Computed values

LAK on r2SCAN geometries gives an O atom (bonded to 2 Ga; 3.16 Å from the defect) at interstitial H (charge +1; as a hydroxyl; nearest metals Ga at 2.4 Å, Ga at 2.5 Å, Ga at 2.6 Å, Ga at 2.8 Å and Ga at 3.1 Å) in amorphous ternary oxide containing indium and gallium in a mole ratio of 1 to 5 (remark: such values missed their lab check; a learned potential made the glass; includes a lasting rearrangement of the glass; the sign means little, as η is near 1) a nuclear quadrupole coupling constant C_Q of ¹⁷O of -4.99 MHz.